second transition state in the aqueous oxidation of the Si-Si bond of Si(OH)3-SiH3 (a cluster model of silicon) by H2O2, 6 further explicit waters, etchant at 1 mol/L, multistep oxidation; at this point: Si-O forms, Si-Si breaks, O-O breaks and 2 H transfers by B3LYP-D4/C-PCM => d(Si–Si) for the bond to the leaving group 2.465 Å, abs(ν_imag) 452 cm⁻¹
second transition state in the aqueous cleavage of the Si-Si bond of SiH3-SiH3 (a cluster model of silicon) by water (helped by H3PO4), 3 further explicit waters, etchant at 1 mol/L, direct path with no adduct; at this point: 3 H transfers by B3LYP-D4/C-PCM => d(Si–Si) for the bond to the leaving group 4.319 Å, abs(ν_imag) 210 cm⁻¹
first transition state in the aqueous cleavage of the Si-Si bond of SiH3-SiH3 (a cluster model of silicon) by water (helped by NH3), 3 further explicit waters, etchant at 1 mol/L, associative path; at this point: Si-O forms and H transfer by B3LYP-D4/C-PCM => d(Si–Si) for the bond to the leaving group 2.344 Å, abs(ν_imag) 100 cm⁻¹, forming Si–O bond distance 2.207 Å, entering group–reaction centre–leaving group angle 82 deg
first transition state in the aqueous oxidation of the Si-Si bond of SiH2(OH)-SiH(SiH3)2 (a cluster model of silicon) by H2O2, 3 further explicit waters, etchant at 1 mol/L, multistep oxidation; at this point: Si-O forms and H transfer by B3LYP-D4/C-PCM => d(Si–Si) for the bond to the leaving group 2.362 Å, abs(ν_imag) 246 cm⁻¹, forming Si–O bond distance 1.975 Å, entering group–reaction centre–leaving group angle 86 deg
the first transition state in the aqueous oxidation of the Si-Si bond of SiH2(OH)-SiH(SiH3)2 (a cluster model of silicon) by HO2⁻, 3 further explicit waters, etchant at 1 mol/L, multistep oxidation; at this point: Si-O forms by B3LYP-D4/C-PCM => d(Si–Si) for the bond to the leaving group 2.345 Å, abs(ν_imag) 88 cm⁻¹, forming Si–O bond distance 2.334 Å, entering group–reaction centre–leaving group angle 81 deg
first transition state in the aqueous cleavage of the Si-Si bond of Si(SiH3)2F-SiH3 (a cluster model of silicon) by OH⁻, 3 further explicit waters, etchant at 1 mol/L, associative path; at this point: Si-O forms and H transfer by B3LYP-D4/C-PCM => d(Si–Si) for the bond to the leaving group 2.343 Å, abs(ν_imag) 190 cm⁻¹, forming Si–O bond distance 2.324 Å, entering group–reaction centre–leaving group angle 79 deg
second intermediate in the aqueous cleavage of the Si-Si bond of SiH2(OH)-SiH2OH (a cluster model of silicon) by water, 3 further explicit waters, in pure water, associative path; at this point: with the bond broken and a new group on the center by B3LYP-D4/C-PCM => d(Si–Si) for the bond to the leaving group 4.119 Å
the first transition state in the aqueous oxidation of the Si-Si bond of SiF-Si at a corner of a ten-atom cage cut from silicon and capped with H, as on a (111) face (a cluster model of silicon) by H2O2, 3 further explicit waters, etchant at 1 mol/L, multistep oxidation; at this point: Si-O forms and H transfer by B3LYP-D4/C-PCM => d(Si–Si) for the bond to the leaving group 2.351 Å, abs(ν_imag) 516 cm⁻¹, forming Si–O bond distance 2.011 Å, entering group–reaction centre–leaving group angle 91 deg
second transition state in the aqueous oxidation of the Si-Si bond of Si(SiH3)2(OH)-SiH3 (a cluster model of silicon) by H2O2, 2 further explicit waters, etchant at 1 mol/L, multistep oxidation; at this point: Si-O forms, Si-Si breaks, O-O breaks and H transfer by B3LYP-D4/C-PCM => d(Si–Si) for the bond to the leaving group 2.423 Å, abs(ν_imag) 350 cm⁻¹
gas-phase Si2H6 activation by Ru(CH2CHCHCH2)(CO)2 through oxidative addition to yield Ru(CH2CHCHCH2)(SiH3)2(CO)2 by ωB97X-D3(BJ) (remark: the bond is only partly broken in the product) => Si–Si distance of the broken bond in the product 2.81 Å, Mayer index of the scissile Si–Si bond after cleavage, in the product 0.28, Ru-Si distance (shorter new bond in the product) 2.42 Å, Ru-Si Mayer bond order (shorter new bond in the product) 0.70, Ru-Si distance (longer new bond in the product) 2.43 Å, Ru-Si Mayer bond order (longer new bond in the product) 0.69
second transition state in the aqueous cleavage of the Si-Si bond of SiH3-SiH3 (a cluster model of silicon) by HF, 3 further explicit waters, etchant at 1 mol/L, associative path; at this point: Si-Si breaks and 2 H transfers by B3LYP-D4/C-PCM => d(Si–Si) for the bond to the leaving group 3.097 Å, abs(ν_imag) 480 cm⁻¹
second intermediate in the aqueous cleavage of the Si-Si bond of Si(SiH3)2(OH)-SiH3 (a cluster model of silicon) by HO2⁻ (keeping its O-O bond), 3 further explicit waters, etchant at 1 mol/L, associative path; at this point: with the bond broken and a new group on the center by B3LYP-D4/C-PCM => d(Si–Si) for the bond to the leaving group 4.162 Å
intermediate in the aqueous cleavage of the Si-Si bond of SiH2(OH)-SiH2BH3⁻ (a cluster model of boron-doped silicon) by F⁻, 3 further explicit waters, etchant at 1 mol/L, associative path; at this point: adduct by B3LYP-D4/C-PCM (remark: continuum solvation is poor at so high a charge) => d(Si–Si) for the bond to the leaving group 2.358 Å, new-bond length d(Si–F) 2.067 Å, angle of the new bond relative to the bond to the leaving group 88 deg
transition state in the aqueous oxidation of the Si-Si bond of Si(SiH3)2(OH)-SiH3 (a cluster model of silicon) by Cl2, 3 further explicit waters, etchant at 1 mol/L, one-step oxidation; at this point: 2 Si-Cl bonds form, Si-Si breaks and Cl-Cl breaks by B3LYP-D4/C-PCM => d(Si–Si) for the bond to the leaving group 2.514 Å, abs(ν_imag) 154 cm⁻¹, forming Si–Cl bond distance 2.790 Å, entering group–reaction centre–leaving group angle 63 deg
third transition state in the aqueous cleavage of the Si-Si bond of SiH2-Si on an edge of a ten-atom cage cut from silicon and capped with H, as on a (100) face (a cluster model of silicon) by HF2⁻, 3 further explicit waters, etchant at 1 mol/L, associative path; at this point: H transfer by B3LYP-D4/C-PCM => d(Si–Si) for the bond to the leaving group 3.664 Å, abs(ν_imag) 869 cm⁻¹
the second transition state in the aqueous cleavage of the Si-Si bond of Si(SiH3)(PH2)(OH)-SiH3 (a cluster model of silicon with phosphorus) by HF, 3 further explicit waters, etchant at 1 mol/L, associative path; at this point: Si-Si breaks and 2 H transfers by B3LYP-D4/C-PCM => d(Si–Si) for the bond to the leaving group 3.475 Å, abs(ν_imag) 83 cm⁻¹